DFT results

Crystal; Space group; Case; Theory; Result
AlB3N3P; P3m1; pressurized to 0.5 GPa; GFN1-xTB (tight binding); theoretical VBM–CBM gap 0.0 eV
W2Nb; I4/mmm; +0.8% (001) biaxial strain; PET-MAD-S 1.6 (machine-learned potential); "E_strain 2.186 meV atom⁻¹; average in-plane stress (tensile positive) 2.617 GPa"
VSnSe2S2; P3m1; -4.5% uniaxial strain along [1-100]; PBE+D3(BJ); strain averaged over the two transverse directions 1.481 %
WC; P63mc; -2% biaxial strain in the (0001) plane; PBEsol; "electronic DOS in a window of about ±0.2 eV centered on the Fermi energy 0.387 states/eV per atom; E_strain 8.330 meV atom⁻¹; average in-plane stress (tensile positive) -5.332 GPa"